Simulation summary

Calculations on a NaMo6Se8(11-20) slab in R-3, No. 148 with r2SCAN yield an E_surf of 0.40 J m⁻².
Calculations on HgInAsSe in R3m with Boltzmann equation in r2SCAN yield a r2SCAN BTE coherent share of κ_lat at 300 K of 3.63 % and a mean ratio of phonon line width to phonon frequency at 300 K (DFT-BTE, r2SCAN) of 4.54 %.
With Boltzmann equation in PBEsol, we obtain for Ag2ZnSiTe4 in I-42m, No. 121 (temperature: 300) (remark: without scattering by electrons) a mean κ_L at 300 K (BTE, PBEsol) of 1.64 W m-1 K-1, a lattice thermal conductivity along the least conductive direction at 300 K (BTE, PBEsol) of 1.34 W m-1 K-1 and a ratio of κ_ph in the most conductive direction to that in the least conductive (300 K, Boltzmann equation, PBEsol) of 1.34.
With r2SCAN, we obtain for CuAsO4 in C2/c, No. 15 an average volume per atom of 13.5 Å³ per atom.
With r2SCAN, we obtain for a Pd13Te2(100) slab in C2/m, No. 12 an E_surf of 1.30 J m⁻².
With r2SCAN, Reuss's bound at 300 K, we obtain for BaCu2SnSe4 in Ama2, No. 40 a bulk modulus in the Reuss approximation at T = 300 K from the r2SCAN meta-GGA of 37.9 GPa.
With r2SCAN, we obtain for a ZrFe3(01-12) slab in R-3m, No. 166 a work function φ of 3.88 eV.
Calculations on SrPd6P2 in Pa-3, No. 205 with r2SCAN yield a K_0 of 137 GPa.
With r2SCAN, we obtain for Y4IrCd in F-43m an E_form of -0.55 eV/atom.
With r2SCAN, we obtain for a RaAs8(101) slab in P-1, No. 2 an E_surf of 0.42 J m⁻².
With HSE06, we obtain for Ac3BiO7 in Cmcm, No. 63 an E_form of -2.70 eV/atom.
Calculations on Mn6Ga2C in Fm-3m, No. 225 with r2SCAN yield a highest magnetic moment on any atom of 3.04 Bohr magnetons, a net magnetization of 0.00 T, an absolute spin polarisation at the Fermi level of 0.00 % and a ferromagnetic stabilization energy relative to the lowest competing magnetic order of -51 meV per magnetic atom.
Calculations on AlN in F-43m with r2SCAN, from the elastic constants yield a polycrystalline longitudinal sound velocity of 10.89 km s⁻¹, a polycrystalline transverse sound velocity of 6.37 km s⁻¹ and an elastic Debye temperature of 943 K. Measurements on AlN (P63mc) find a longitudinal speed of sound of 10.4 km/s and a transverse speed of sound of 6360 m/s. Measurements on AlN (hexagonal, P63mc) find a Debye temperature of 950 K (from elastic constants, from polycrystalline elastic constants).
With r2SCAN, we obtain for a Sr4SnN4(011) slab in P-1, No. 2 an E_surf of 0.86 J m⁻².
With r2SCAN, we obtain for Ca4Zn2N in I41/amd a K_0 of 43 GPa.
With r2SCAN, we obtain for FeIr2 in Immm, No. 71 a highest magnetic moment on any atom of 3.00 Bohr magnetons, a net magnetization of 0.75 T, an absolute spin polarisation at the Fermi level of 15 % and a ferromagnetic stabilization energy relative to the lowest competing magnetic order of 45 meV per magnetic atom.
With r2SCAN, we obtain for Sc4SiTe3 in P2/c, No. 13 a r2SCAN electron-phonon resistivity at 300 K in the lowest-resistivity direction of 23.63 uOhm cm.
Calculations on Bi2MgSe4 in R-3m, No. 166 with r2SCAN+rVV10 yield a net spin moment of 0.00 μ_B/atom.
Calculations on a K2V3O8(101) slab in P4bm, No. 100 with r2SCAN (remark: may be polar) yield an E_surf of 0.65 J m⁻².
Calculations on LiSr3RuO6 in R-3c, No. 167 with HSE06 yield a birefringence at 193 nm from the HSE06 band structure of 0.078 and a HSE06 refractive index at 193 nm of 2.41.
Calculations on LuMnSi in Pnma, No. 62 with r2SCAN yield an E_form of -0.66 eV/atom.
With r2SCAN, we obtain for ZnBeO2 in I-42d a r2SCAN Boltzmann-transport lattice thermal conductivity κ_l along the best-conducting direction at 300 K of 28.20 W m-1 K-1 and a r2SCAN gain in phonon thermal conductivity at 300 K with all elements monoisotopic of 5.8 %.
With r2SCAN, we obtain for La4Ni2InB6 in R-3m, No. 166 an E_form of -0.53 eV/atom.
Calculations on V3O7(OH) in P21/m with r2SCAN+rVV10 yield a lowest zone-center optical phonon frequency of 63 cm⁻¹, a maximum zone-center phonon frequency with LO-TO splitting of 3688 cm⁻¹ and a cross-plane static permittivity ε_s of 4.98.
With HSE06, we obtain for Ba3Al3NbSi2O14 in P321, No. 150 an E_form of -3.12 eV/atom.
Calculations on SrTa6O16 in Cm, No. 8 (gap: own, wavelength: 589, thickness: 500) with r2SCAN yield a theoretical absorption onset relative to the band gap of 0.78 eV, a theoretical Kane energy parameter of the lowest vertical band-to-band transition of 0.02 eV, an index of refraction n for 589 nm light of 2.20 and a birefringence (λ = 589 nm) of 0.235.
With r2SCAN+U, we obtain for Fe9O10 in P-1 a highest magnetic moment on any atom of 3.93 Bohr magnetons, a net magnetization of 0.35 T and a ferromagnetic stabilization energy relative to the lowest competing magnetic order of -45 meV per magnetic atom. Experimentally, Fe0.9O (alloy, Fm-3m) has a saturation magnetisation of 0.276 T (low temperature, anomalous ferromagnetic-like off-stoichiometric sputtered film, antiferromagnetic in bulk, SQUID magnetometry).
With the Boltzmann equation for a metal (on r2SCAN's electron-phonon coupling, with PBEsol's spin-orbit correction), we obtain for FeB-type HfSi in Pnma, No. 62 an electron MFP at 300 K of 18.2 nm, a ρ_ph(300 K) of 24.23 uOhm cm, a r2SCAN resistivity of a square wire of width 8 nm at 300 K, including any spin-orbit correction of 63.6 uOhm cm, a Drude momentum relaxation time of electrons at 300 K in r2SCAN, with any spin-orbit coupling correction included of 35.0 fs, a r2SCAN electrical resistivity anisotropy ratio (max/min, including any SOC correction) of 1.28 and a ρ_ph(300 K) along the best-conducting direction (r2SCAN, SOC-corrected where applicable) of 21.61 uOhm cm.
Calculations on SrTc4As2 in Cmmm, No. 65 with r2SCAN yield a r2SCAN resistivity of a square wire of width 8 nm at 300 K, including any spin-orbit correction of 40.3 uOhm cm, a Drude momentum relaxation time of electrons at 300 K in r2SCAN, with any spin-orbit coupling correction included of 8.4 fs, a phonon-limited resistivity at 77 K from the Ziman formula (r2SCAN, including any spin-orbit correction) of 6.78 uOhm cm, a ħω_p (r²SCAN) of 3.56 eV, a phonon-limited TCR at 300 K (r2SCAN, including any SOC correction) of 0.367 % per K and a r2SCAN electrical resistivity anisotropy ratio (max/min, including any SOC correction) of 7.79.
With Eliashberg theory (on r2SCAN's linear response, with PBEsol's spin-orbit correction), we obtain for Ta4CN in C2/m, No. 12 an electron–phonon coupling constant times mean square phonon energy (r2SCAN, including any spin–orbit correction) of 561 meV² and a logarithmic average phonon frequency ω_log in r2SCAN, including any spin-orbit correction of 20.8 meV.
With r2SCAN, we obtain for ScMg2Al in P4mm, No. 99 an average volume per atom of 20.9 Å³ per atom.
Calculations on MgZnSeS in P3m1 (temperature: 300) with HSE06 yield a κ_L along the highest-κ_L direction (BTE, HSE06, 300 K) of 18.63 W m-1 K-1, an average isotopically pure lattice thermal conductivity at 300 K (BTE, HSE06) of 17.67 W m-1 K-1, a four-phonon scattering fraction for heat-carrying phonons at 300 K (BTE, HSE06) of 13.0 %, a Λ_50 at 300 K (phonon BTE, HSE06) of 107.1 nm, an aa component of the lattice thermal conductivity tensor at 300 K (phonon Boltzmann equation, DFT-HSE06) of 18.63 W m-1 K-1 and a bb component of the lattice thermal conductivity tensor at 300 K (BTE with HSE06 force constants) of 18.63 W m-1 K-1.